Calculated properties

The (0001) surface of Bi2Ge3S6 (R3m) was studied in r2SCAN+rVV10, where its surface energy per unit area equals 0.16 J m-2.
Within LDA, a Ti₂Zr(303̄1) slab (P6/mmm, No. 191) is found to have a surface energy per unit area of 2.19 J m-2.
Within r2SCAN, the (11-20) surface of ZrAgZn (P63/mmc) is found to have a surface energy per unit area of 1.61 J m-2.
a CrGeRu₂(331) slab (Fm3̄m, No. 225) was studied in r2SCAN, where its surface energy per unit area equals 2.73 J m-2.